DFT results

When B2 O6 S1 (R32, rhombohedral) is calculated with r2SCAN+rVV10, the density ρ is 2.46 g cm⁻³ and the cohesive energy is 5.56 eV atom⁻¹. We ran r2SCAN+rVV10 on Cs2 Ge2 O7 Si1 (C2, monoclinic) and found that its density ρ is 3.91 g cm⁻³, its signed distance to the hull of all other phases (positive above) is 77 meV atom⁻¹ and its cohesive energy is 5.06 eV atom⁻¹. When orthorhombic calcium titanium trioxide (Pnma, orthorhombic) is calculated with r2SCAN+U, the density ρ is 4.04 g cm⁻³ and the signed distance to the hull of all other phases (positive above) is -31 meV atom⁻¹. In experiments on CaTiO3 (Pnma), the density is 4 g/cm³. We ran r²SCAN on lithium bismuth indium oxide (Li4BiInO6) (P2/c, monoclinic) and found that its density ρ is 5.99 g cm⁻³, its signed distance to the hull of all other phases (positive above) is 9 meV atom⁻¹ and its cohesive energy is 4.09 eV atom⁻¹. When hafnium molybdenum telluride (HfMoTe4) (Pmn21, orthorhombic) is calculated with r2SCAN+D4, the density ρ is 7.37 g cm⁻³ and the total DOS at the Fermi energy is 0.421 per eV per atom. We ran r2SCAN+rVV10 on Al4B6O15 (R3) and found that its density ρ is 2.83 g cm⁻³, its signed distance to the hull of all other phases (positive above) is 11 meV atom⁻¹ and its cohesive energy is 6.71 eV atom⁻¹. We ran vdW-DF-cx on B1 Cs1 P4 Si3 (Pbcm, orthorhombic) and found that its density ρ is 2.83 g cm⁻³ and its signed distance to the hull of all other phases (positive above) is 45 meV atom⁻¹. We ran PBEsol on As1 C3 Mo2 Zr2 (P63/mmc, hexagonal) and found that its density ρ is 7.91 g cm⁻³, its signed distance to the hull of all other phases (positive above) is 62 meV atom⁻¹ and its total DOS at the Fermi energy is 0.38 per eV per atom. When Na2Ti4O9 (sodium tetratitanate) (P-3c1, trigonal) is calculated with r2SCAN+rVV10, the density ρ is 3.93 g cm⁻³, the signed distance to the hull of all other phases (positive above) is 157 meV atom⁻¹ and the cohesive energy is 6.15 eV atom⁻¹. We ran PBEsol on yttrium hafnium gallium nitride (Y6Hf12Ga4N9) (C2/m, monoclinic) and found that its density ρ is 10.32 g cm⁻³, its signed distance to the hull of all other phases (positive above) is 15 meV atom⁻¹ and its total DOS at the Fermi energy is 0.42 per eV per atom. When As7 B1 Ni8 Ti1 Zr7 (Cm, monoclinic) is calculated with r²SCAN, the density ρ is 7.92 g cm⁻³, the signed distance to the hull of all other phases (positive above) is 56 meV atom⁻¹, the cohesive energy is 5.40 eV atom⁻¹ and the total DOS at the Fermi energy is 0.48 per eV per atom. When CsFeO2 (P213) is calculated with PBEsol, the density ρ is 5.09 g cm⁻³ and the signed distance to the hull of all other phases (positive above) is -106 meV atom⁻¹. When sodium barium zirconium nitride (Na6Ba3Zr26N39) (P3, trigonal) is calculated with r²SCAN, the density ρ is 5.36 g cm⁻³, the signed distance to the hull of all other phases (positive above) is 39 meV atom⁻¹, the cohesive energy is 6.31 eV atom⁻¹ and the total DOS at the Fermi energy is 0.22 per eV per atom. We ran r2SCAN+rVV10 on Cd3 Se2 Te1 (I-4m2, tetragonal) and found that its density ρ is 5.68 g cm⁻³, its signed distance to the hull of all other phases (positive above) is 12 meV atom⁻¹ and its cohesive energy is 2.63 eV atom⁻¹. When Ge4 Hf6 Sb1 Si4 Te1 (Pmm2, orthorhombic) is calculated with r²SCAN, the density ρ is 9.70 g cm⁻³, the signed distance to the hull of all other phases (positive above) is 39 meV atom⁻¹, the cohesive energy is 5.45 eV atom⁻¹ and the total DOS at the Fermi energy is 0.26 per eV per atom. When lanthanum yttrium ruthenium silicide (LaYRu4Si4) (P4/nmm, tetragonal) is calculated with r²SCAN, the density ρ is 7.18 g cm⁻³, the signed distance to the hull of all other phases (positive above) is 3 meV atom⁻¹, the cohesive energy is 6.14 eV atom⁻¹ and the total DOS at the Fermi energy is 0.44 per eV per atom. We ran r2SCAN+rVV10 on Ag8Hg3Sn4TcTe8Se8 (C2) and found that its density ρ is 6.36 g cm⁻³, its signed distance to the hull of all other phases (positive above) is 120 meV atom⁻¹ and its cohesive energy is 2.95 eV atom⁻¹. We ran r²SCAN on YPt5Al intermetallic (P4/mmm, tetragonal) and found that its density ρ is 15.37 g cm⁻³, its signed distance to the hull of all other phases (positive above) is 65 meV atom⁻¹, its cohesive energy is 6.09 eV atom⁻¹ and its total DOS at the Fermi energy is 0.53 per eV per atom. We ran HSE06 on YbGa7Al7SiAs16 (C2) and found that its density ρ is 4.59 g cm⁻³ and its signed distance to the hull of all other phases (positive above) is 71 meV atom⁻¹. We ran r²SCAN on chromium vanadium sulfide (CrVS3) (P21/m, monoclinic) and found that its density ρ is 3.79 g cm⁻³, its signed distance to the hull of all other phases (positive above) is 11 meV atom⁻¹ and its cohesive energy is 4.53 eV atom⁻¹. When Ba26YO26N (P-3m1) is calculated with r2SCAN0, the density ρ is 6.05 g cm⁻³ and the signed distance to the hull of all other phases (positive above) is 27 meV atom⁻¹. We ran r2SCAN+rVV10 on ordered CaTe0.5Se0.5 (P63/mmc, hexagonal) and found that its density ρ is 4.12 g cm⁻³, its signed distance to the hull of all other phases (positive above) is 34 meV atom⁻¹ and its cohesive energy is 4.51 eV atom⁻¹. When cesium copper protactinium selenide (CsCu2PaSe4) (P2/m, monoclinic) is calculated with r²SCAN, the density ρ is 5.91 g cm⁻³ and the cohesive energy is 4.27 eV atom⁻¹. We ran r²SCAN on RbB4N4 (P-6m2) and found that its density ρ is 1.71 g cm⁻³, its signed distance to the hull of all other phases (positive above) is 29 meV atom⁻¹, its cohesive energy is 6.16 eV atom⁻¹ and its total DOS at the Fermi energy is 0.09 per eV per atom. When Ir5Si4 (P21/m) is calculated with r²SCAN, the density ρ is 14.13 g cm⁻³, the signed distance to the hull of all other phases (positive above) is 111 meV atom⁻¹, the cohesive energy is 6.62 eV atom⁻¹ and the total DOS at the Fermi energy is 0.38 per eV per atom. When MgZn2Al2Te6 (C2) is calculated with r2SCAN+rVV10, the density ρ is 4.81 g cm⁻³, the signed distance to the hull of all other phases (positive above) is 19 meV atom⁻¹ and the cohesive energy is 3.13 eV atom⁻¹. We ran r²SCAN on Ag2O (disilver oxide) (Ibam, orthorhombic) and found that its density ρ is 7.76 g cm⁻³, its signed distance to the hull of all other phases (positive above) is 16 meV atom⁻¹ and its cohesive energy is 2.99 eV atom⁻¹. Experiment gives Ag2O (Pn-3m) a density of 7.1 g/cm³ (293 to 298 K) and a cohesive energy of 849.32 kJ/mol (enthalpy of atomisation at 298 K). When barium lanthanum aluminum nitride (BaLa9Al2N8) (P4mm, tetragonal) is calculated with r²SCAN, the density ρ is 6.18 g cm⁻³, the signed distance to the hull of all other phases (positive above) is 33 meV atom⁻¹, the cohesive energy is 5.42 eV atom⁻¹ and the total DOS at the Fermi energy is 0.30 per eV per atom. When hafnium thallium boride (Hf6Tl4B3) (P-3m1, trigonal) is calculated with r²SCAN, the density ρ is 12.52 g cm⁻³, the signed distance to the hull of all other phases (positive above) is -13 meV atom⁻¹, the cohesive energy is 5.41 eV atom⁻¹ and the total DOS at the Fermi energy is 0.40 per eV per atom. We ran r²SCAN on C1 Ge1 Ta2 (P63/mmc, hexagonal) and found that its density ρ is 13.11 g cm⁻³, its signed distance to the hull of all other phases (positive above) is 1 meV atom⁻¹, its cohesive energy is 7.39 eV atom⁻¹ and its total DOS at the Fermi energy is 0.29 per eV per atom. When Ca2As2O7 (C2/c) is calculated with r²SCAN, the density ρ is 3.60 g cm⁻³, the signed distance to the hull of all other phases (positive above) is 6 meV atom⁻¹ and the cohesive energy is 4.98 eV atom⁻¹. When ReAu5Bi6Sb6 (P-3) is calculated with r²SCAN, the density ρ is 11.03 g cm⁻³, the signed distance to the hull of all other phases (positive above) is 124 meV atom⁻¹, the cohesive energy is 2.89 eV atom⁻¹ and the total DOS at the Fermi energy is 0.44 per eV per atom.